Simulation summary

A surface Al atom (bonded to 3 O, and to Cl of the adsorbate; 0.4 Å above the adsorbate-free surface's top heavy atom; one of 3 alike) beside intact adsorbed TiCl4 on clean α-Al₂O₃(0001) (coverage 0.73 × 10¹⁴ cm⁻²) was studied in r²SCAN ΔSCF on r²SCAN+rVV10 geometries (remark: its lab check passed, but had no case like this; partly dissociated, with a bond stretched by over 18%; its calibration, in a metal, may not carry over), where its core-level Al 2p3/2 binding energy (from the vacuum level of the adsorbate-free surface, calibrated to one measured line) equals 79.06 eV.

Within r²SCAN ΔSCF on r²SCAN+rVV10 geometries, a surface Al atom (bonded to 6 Ru and 2 Al, and to O of the adsorbate; level with the adsorbate-free surface's top heavy atom; one of 2 alike) beside reacted H2O2 (split into 2 × OH (on Al and Ru)) on bare RuAl(110) (coverage 1.00 per nm²) (remark: its lab check passed, but had no case like this; its calibration, in a metal, may not carry over; other products may be lower) is found to have a core-level Al 2p3/2 binding energy (from the Fermi level, calibrated to one measured line) of 72.31 eV.